First-principles data

When the ordered Ca2Ge0.5Si0.5(01-15) surface [R-3m, rhombohedral] (terminated by Ca over Si, from the bulk band edges) is calculated with HSE, the ionization energy is 3.72 eV. We ran DD-RSH-CAM on tantalum on the zinc site (Ta(Zn)) in zinc telluride (ZnTe) [F-43m, cubic] and found that its ZPL for capture of a valence-band hole (initial charge state 0) is 1.83 eV, its lattice relaxation energy for hole capture by the 0 charge state is 0.26 eV, its average phonon energy ⟨ħω⟩ for hole trapping at a defect of charge 0 is 16 meV, its lower limit on the Huang–Rhys factor for hole capture by a center of charge 0 is 16.7, its classical activation energy for non-radiative capture of a hole by the defect with charge 0 is 2.33 eV and its emission peak energy for radiative hole capture in charge state 0 is 1.57 eV. We ran r²SCAN on the (110) facet of zinc dioxide (ZnO2) [Pa-3, cubic] (terminated by O over Zn2O2, from the bulk band edges) and found that its conduction band minimum below the vacuum level is 3.04 eV. When a sulfur antisite on the antimony site (S(Sb)) in enargite-type Cu3SbS4 (at the allowed chemical potentials that minimize its formation energy) is calculated with r2SCAN with HSE06 band edges (remark: further charges may be stable), the ΔH_f (E_F = E_VBM + E_g/2) is 1.13 eV.